## Si(100)-(2×1), with one OH and one H on each dimer, and every OH on the same side of the row, band of the bend of SiH bonded to three Si (4 modes per cell) at the reacting site before the step O-H* + O-MoO2Cl* → (O)2MoO2* + HCl (earlier: MoO2Cl2 binds at O-H and loses Cl as HCl), 1.2 nm² cell
rev-vdW-DF2 results
remark: not checked against measurements
infrared intensity (per cell, field normal to the surface): 0.7 km/mol

## clean Si0.75Ge0.25(001)-2×1, band of the bend of SiH bonded to Ge and two Si (2 modes per cell) at the reacting site after the step GeH4(g) → GeH3* + H* (at the two atoms of one dimer (bare Si and bare Si)), 2.4 nm² cell
PBEsol results
remark: not checked against measurements; the product may have lower forms
infrared intensity (per cell, field normal to the surface): 0.3 km/mol

## (0001)-oriented β-Si₃N₄ with 6.0 NH₂ and 6.0 NH surface species per nm², band of the C-C stretch of CH bonded to two C and Ru (the lower in wavenumber of 2 such; one mode per cell) at the reacting site after the step N-H* + RuCp2 → N-Ru(C5H5)* + CpH, slab model with a cell area of 1.5 nm²
PBEsol results
remark: not checked against measurements; the product may have lower forms
infrared intensity (per cell, field normal to the surface): 8.8 km/mol

## amorphous SiO₂ slab bearing 4.1 OH per square nanometer of surface, band of the Hf-N stretch of N bonded to two C and Hf (mixed with the rock of CH3 bonded to N; symmetric N-C stretch of CH3 bonded to N; the higher in wavenumber of 2 such; one mode per cell) at the reacting site before the step O-H* + O-Hf(C5H5)(NMe2)2* → (O)2Hf(C5H5)(NMe2)* + HNMe2 (earlier: HfCp(NMe2)3 binds at O-H and loses NMe2 as HNMe2), slab model with a cell area of 1.5 nm²
r2SCAN+rVV10 results
remark: not checked against measurements; one small patch, and a learned potential made the glass
infrared intensity (per cell, field normal to the surface): 2.1 km/mol

## amorphous InGaZnO₄ slab bearing 6.9 OH per square nanometer of surface, band of the antisymmetric deformation of CH3 bonded to C (6 modes per cell) at the reacting site after the step O-H* + Si(OEt)4 → O-Si(OEt)3* + EtOH, slab model with a cell area of 1.2 nm²
r2SCAN+rVV10 results
remark: not checked against measurements; one small patch, and a learned potential made the glass; the product may have lower forms
infrared intensity (per cell, field normal to the surface): 7.1 km/mol

## Ru(0001) + 1/4 ML O (hcp hollows, 2×2), band of the symmetric Ru-O stretch of O bonded to Hf and two Ru (one mode per cell) at the reacting site after the step HfCl4 → HfCl3* + Cl*, slab model with a cell area of 1.0 nm²
PBEsol results
remark: not checked against measurements; the product may have lower forms
infrared intensity (per cell, field normal to the surface): 11 km/mol

## bare Mo(110), band of the bend of CH bonded to two C and two Mo (mixed with the C-C stretch of CH bonded to two C and two Mo; the 5th highest in wavenumber of 7 such; 2 modes per cell) at the reacting site after the step RuCp2 → Ru(C5H5)* + C5H5*, 1.1 nm² cell
r2SCAN+rVV10 results
remark: not checked against measurements; the product may have lower forms
infrared intensity (per cell, field normal to the surface): 0.7 km/mol

## bare Ir(111), band of the antisymmetric N-C stretch of CH3 bonded to N (mixed with the rock of CH3 bonded to N; the lower in wavenumber of 2 such; one mode per cell) at the reacting site before the step NMe2* + H* → HNMe2 (earlier: HNMe2 dissociates at a bond to H), 1.0 nm² cell
PBEsol results
remark: not checked against measurements
infrared intensity (per cell, field normal to the surface): 0.0 km/mol

## m-HfO₂(001), aminated, with bridging NH₂ and bridging OH densities of 3.8 and 3.8 per nm² respectively, band of the antisymmetric Si-C stretch of CH3 bonded to Si (mixed with the rock of CH3 bonded to Si; 2 modes per cell) at the reacting site after the step N-H* + SiMe3(NMe2) → N-SiMe3* + HNMe2, slab model with a cell area of 1.1 nm²
r2SCAN+rVV10 results
remark: not checked against measurements; the product may have lower forms
infrared intensity (per cell, field normal to the surface): 0.1 km/mol

## H-terminated Ge(110) (one H per surface Ge atom), band of the bend of GeH bonded to three Ge (24 modes per cell), slab model with a cell area of 1.4 nm²
PBEsol results
remark: not checked against measurements
infrared intensity (per cell, field normal to the surface): 10 km/mol

## H-passivated Si₀.₅Ge₀.₅(100)-2×1 surface with one H atom per dimer atom, band of the C-H stretch of CH2 bonded to C and N (mixed with the symmetric C-H stretch of CH3 bonded to N; the lower in wavenumber of 2 such; 3 modes per cell) at the reacting site after the step Si-H* + Hf(NEtMe)4 → Si-Hf(NEtMe)3* + HNEtMe, slab model with a cell area of 1.2 nm²
PBEsol results
remark: not checked against measurements; one random arrangement of the alloy; the product may have lower forms
infrared intensity (per cell, field normal to the surface): 72 km/mol

## hydroxyl-terminated α-Al₂O₃(0001) (15.3 μ-OH/nm²), band of the Al-O stretch of OH bonded to two Al (2 modes per cell) at the reacting site after the step O-H* + Si(nPr)Cl3 → O-Si(nPr)Cl2* + HCl, slab model with a cell area of 1.4 nm²
rev-vdW-DF2 results
remark: not checked against measurements; the product may have lower forms; less sure, as it couples to atoms that were held
infrared intensity (per cell, field normal to the surface): 13 km/mol